Computed values

* Mn2AsP (space group P-6m2): r2SCAN logarithmic derivative of the magnetic moment with respect to volume 0.97, bulk modulus 73.0 GPa
* Rb2Pd4U6S17 (space group P4/mnc, tetragonal): r2SCAN cell volume per atom 23.9 Å³/atom
* Co2Sc2O7 (space group I41/a, tetragonal): r2SCAN+U energy above the convex hull 67 meV atom⁻¹, mass density 4.98 g/cm3
* Na2PtBr6 (space group R-3, rhombohedral): r2SCAN+rVV10 B/G 1.85, longitudinal elastic wave velocity (vl) 2.47 km s⁻¹, shear-wave speed cs 1.38 km s⁻¹, average speed of sound 1.54 km s⁻¹, Debye temperature θD 152 K, minimum lattice thermal conductivity 0.32 W/mK
* MnIrPd6 (space group Fm-3m, cubic): r2SCAN Mn 3d projected DOS at the Fermi level (states/eV per Mn atom) 0.10, Ir 5d projected DOS at the Fermi level (states/eV per Ir atom) 1.99, Pd 4d projected DOS at the Fermi level (states/eV per Pd atom) 0.99
* NbP2Se6 (space group P1, triclinic): HSE06 calculated lowest direct bandgap 1.17 eV
* RaEu2PdO5 (space group P4/mbm, tetragonal): r2SCAN valence band effective density of states Nv at 300 K 4.5e+20 cm^-3, spacing between the uppermost valence band and the next one of like spin 0.00 eV, energy distance to the opposite-spin VBM 0.30 eV
* KReBr6 (space group C2/c): r2SCAN Curie temperature TC 133 K, magnetic ordering temperature in the mean-field approximation 200 K, Curie–Weiss θ 200 K, energy span of the magnon dispersion 107 meV